* Al6Cu3Ag [P3m1], Pd_Cu defect (site 1 of 3), 1 of 12 replaced: HSE06 (remark: doubtful) substitution energy -2.18 eV
* V2NAs(11-20) surface [P63/mmc], thickness t = 4.6 Å: PBEsol+DMFT largest lasting magnetic moment of any d shell in the paramagnetic regime 0.510 μB, maximum equal-time d-shell moment 1.872 μB, quasiparticle mass renormalization 1.429
* Ga3PAs2 [Cc]: PBEsol+D3(BJ) calculated band gap 0.86 eV
* PdRb2Br4Cl2(101) surface [I4/mmm], thickness t = 11.8 Å: TASK E_vac − E_CBM 5.21 eV
* Sr2Ba5, (11-20)-oriented film, approximately 10 Å thick, {110} in cubic notation: PBEsol density of states within about 0.2 eV of the Fermi energy 1.252 states/eV per atom
* MgIr2 [P63/mmc]: r2SCAN+D3(BJ)-ATM density of states within about 0.4 eV of the Fermi energy 0.685 states/eV per atom
* BiIn2Te [Cmcm]: WC density of states within about 0.2 eV of the Fermi energy 0.319 states/eV per atom
* In3Rh2Sc3(10-10) surface [P-62m], thickness t = 6.4 Å: rMS-RPBEl electron work function 3.45 eV
* Zr12Mn2CuAu [Cmmm]: vdW-DF3-opt2 average volume per atom 19.7 Å3/atom
* ReRb2I6(111) surface [Fm-3m], thickness t = 6.5 Å: HSE06 (remark: not the ground state) E_vac − E_CBM 3.87 eV
* chalcopyrite ZnSiAs2 [I-42d], In substituting for Zn, 1 in 8: MACE-MPA-0 (machine-learned potential) substitution energy 0.31 eV
* RhMn [Pm-3m], V_Mn⁰ defect, 32-atom host supercell: PBEsol density of states within about 0.4 eV of the Fermi energy 0.866 states/eV per atom, DOS spin polarization near EF 68.73 %, cell spin magnetic moment 58.45 μB, largest atomic spin magnetic moment 3.431 μB
* HgSnS2(11-20) surface [R-3m], thickness t = 7.3 Å: r2SCAN mean nearest-neighbour (NN) spacing 2.685 Å, distance between the top and bottom atomic planes of the slab 7.138 Å, separation of the closest pair of atoms 2.406 Å
* LiMgWPd9 [I4/mmm]: HSE06 calculated band gap 0.00 eV
* PdRhLaP2 [P4/nmm]: PBEsol incompressibility 157 GPa
* Cr2VScO6 [R3], Sc_Cr⁰ defect (site 2 of 2), vs. pure elements, 40 atoms/cell: vdW-DF2 (remark: doubtful: it includes the strain energy of another functional's geometry) E_f -3.23 eV